monoclinic K$_2$CaCd$_2$O$_4$ (C2/m) by r2SCAN => hole effective mass along [10−1] 2.8 mₑ, b-axis hole effective mass 4.8 mₑ, hole mass 21° off the ab-plane normal 5.4 mₑ
orthorhombic CdHF (Fmmm) by r²SCAN+rVV10 => effective mass of holes in the c direction 0.12 mₑ, hole effective mass along the a axis 0.77 mₑ, b-axis hole effective mass 1.4 mₑ
defect chalcopyrite ZnAl$_2$Se$_4$ by r2SCAN => m* of holes parallel to the (001) plane 1.2 mₑ, effective mass of holes in the c direction 1.1 mₑ
SrLaMgRuO6 (Pc) by r2SCAN => hole mass 22° off the bc-plane normal 8.1 mₑ, b-axis hole effective mass 8.9 mₑ, hole effective mass at 3° from [10−1] 16 mₑ
orthorhombic Na$_4$Au$_2$BiSb (Amm2) by r²SCAN+rVV10 => hole effective mass along the a axis 0.12 mₑ, effective mass of holes in the c direction 1.2 mₑ, b-axis hole effective mass 1.5 mₑ
Ni3P2Se8 (P-3m1) by r²SCAN+rVV10 => m* of holes parallel to the (001) plane 2.5 mₑ, effective mass of holes in the c direction 1.1 mₑ
monoclinic Bi$_2$MgSnO$_6$ (P2$_1$/c) by r2SCAN => hole mass 2° off the ab-plane normal 1.3 mₑ, b-axis hole effective mass 1.9 mₑ, hole effective mass at 2° from the a axis 5.0 mₑ
monoclinic Np(SO$_4$)$_2$ (C2/m) by r2SCAN => effective mass of holes in the c direction 2.0 mₑ, m$_h$* (⊥ bc plane) 37 mₑ
rhombohedral CsK$_2$Ag$_3$Bi$_2$ (R-3m) by r²SCAN+rVV10 => m* of holes parallel to the (001) plane 0.79 mₑ, effective mass of holes in the c direction 0.37 mₑ
monoclinic C$_2$H$_6$NiO$_6$ (P2$_1$/c) by r²SCAN+U+rVV10 => b-axis hole effective mass 20 mₑ, effective mass of holes at 11° to the c-axis 27 mₑ
monoclinic C$_3$H$_3$O$_3$N$_3$ (C2/c) by r²SCAN+rVV10 => b-axis hole effective mass 3.1 mₑ, hole effective mass along [101] 4.0 mₑ
NaSe2 (I-42d) by r²SCAN+rVV10 => m* of holes parallel to the (001) plane 7.5 mₑ, effective mass of holes in the c direction 4.7 mₑ